{"formula": "La4Sc4Ge4CN", "sg": "Cmmm, No. 65", "case": "ε = +2.4% along [100], all other strain components zero", "xc": "r2SCAN meta-GGA", "mean nearest-neighbour distance [Å]": 2.574, "smallest first-neighbour distance of scandium [Å]": 2.240, "longest center-to-vertex distance in the Sc coordination polyhedron [Å]": 2.264}
{"formula": "Cr2W5", "sg": "C2/m", "case": "+2.4% biaxial strain in the (010) plane, other dimensions held", "xc": "r2SCAN meta-GGA", "mean nearest-neighbour distance [Å]": 2.692, "smallest first-neighbour distance of tungsten [Å]": 2.676, "longest center-to-vertex distance in the W coordination polyhedron [Å]": 3.215}
{"formula": "In6Al2O", "sg": "Fm-3m", "case": "on the lattice of Sc6Al2O", "xc": "DFT (PBEsol)", "mean nearest-neighbour distance [Å]": 2.433, "first-shell ⟨d⟩ at the In site [Å]": 2.244}
{"formula": "eta-AuSn4", "sg": "Ccce", "case": "+3.6% shear strain between [001] and [100]", "xc": "r2SCAN meta-GGA", "mean nearest-neighbour distance [Å]": 2.885, "smallest first-neighbour distance of tin [Å]": 2.871, "longest center-to-vertex distance in the Sn coordination polyhedron [Å]": 3.096}
{"formula": "SnHfS2Se2", "case": "isolated sheet", "xc": "DFT (PBEsol)", "mean nearest-neighbour distance [Å]": 2.589, "height difference Δz between the highest and lowest atoms [Å]": 3.264, "a [Å]": 3.651, "unit cell dimension b [Å]": 6.456, "avg. NN distance at the Hf site (6 neighbors) [Å]": 2.621}
{"formula": "TiPd2O6", "sg": "P-31m, No. 162", "case": "fixed ZrPd2O6 cell", "xc": "HSE06 hybrid DFT", "mean nearest-neighbour distance [Å]": 2.017, "avg. NN distance at the Ti site (6 neighbors) [Å]": 2.047}
{"formula": "Fe14CoNi", "sg": "I4/mmm, No. 139", "case": "+2% equibiaxial strain in (001), other strain components zero", "xc": "DFT (PBEsol)", "mean nearest-neighbour distance [Å]": 2.451, "smallest first-neighbour distance of nickel [Å]": 2.472, "longest center-to-vertex distance in the Ni coordination polyhedron [Å]": 2.472}
{"formula": "MgCoAu2B", "sg": "P4/mmm, No. 123", "case": "fixed MgCoCu2B cell", "xc": "r2SCAN meta-GGA", "mean nearest-neighbour distance [Å]": 2.097, "avg. NN distance at the Au site (2 neighbors) [Å]": 1.970}
{"formula": "TlCrIO6", "sg": "C2, No. 5", "case": "120° magnetic spiral", "xc": "DFT (PBEsol)", "mean nearest-neighbour distance [Å]": 1.975}
{"formula": "alpha-CO", "sg": "P213", "case": "-1.2% uniaxial strain along [001]", "xc": "HSE06+D3", "mean nearest-neighbour distance [Å]": 1.132, "smallest first-neighbour distance of oxygen [Å]": 1.132, "longest center-to-vertex distance in the O coordination polyhedron [Å]": 1.132}
{"formula": "1T-tin disulfide", "case": "under +1.2% shear between [1-100] and [11-20]", "xc": "HSE06+D3", "mean nearest-neighbour distance [Å]": 2.548, "smallest first-neighbour distance of tin [Å]": 2.548, "longest center-to-vertex distance in the Sn coordination polyhedron [Å]": 2.566}
{"formula": "KCaNb2O6", "sg": "Cmmm, No. 65", "case": "under +1.5% shear between [010] and [001]", "xc": "r2SCAN meta-GGA", "mean nearest-neighbour distance [Å]": 2.130, "smallest first-neighbour distance of calcium [Å]": 2.603, "longest center-to-vertex distance in the Ca coordination polyhedron [Å]": 2.977}